Calculated properties

* V3O7 (trivanadium heptoxide) [Pmmn, No. 59], neutral Li_i, calculated in a cell of 40 atoms: rVV10 largest host-atom relaxation distance 0.343 angstrom
* Sc8CS4 [R-3m, No. 166], neutral C_i, calculated in a cell of 26 atoms: DFT (r2SCAN) largest host-atom relaxation distance 0.186 angstrom
* VB (vanadium monoboride) [Pnma, No. 62], neutral N_i, calculated in a cell of 32 atoms: DFT (r2SCAN) largest host-atom relaxation distance 0.424 angstrom
* La3Ag5Zn6 [C2/m, No. 12], neutral C_i, calculated in a cell of 28 atoms: DFT (r2SCAN) largest host-atom relaxation distance 0.812 angstrom